According to DFT-PBE, beta-lead dioxide (P4<sub>2</sub>/mnm, tetragonal) (-0.8% [110] uniaxial strain) has a unit-cell edge length a of 5.057 Å, a cell length c of 3.460 Å, a density of 8.980 g cm⁻³, a mean nearest-neighbour distance of 2.202 Å, a distance from lead to the closest atom in its first coordination shell of 2.196 Å and a largest Pb–ligand distance in the first coordination shell of 2.212 Å. In experiments on unstrained PbO2 (P42/mnm), the density is 9640 kg/m³ (298 K). In experiments on unstrained PbO2 (rutile, P42/mnm), a = 4.946, c = 3.379 Å.

According to MACE-MPA-0+D3(BJ) (machine-learned potential), cubic lithium thioantimonate (Li<sub>3</sub>SbS<sub>4</sub>) (P-43m, cubic) has a cell volume per atom of 26.9 Å^3/atom.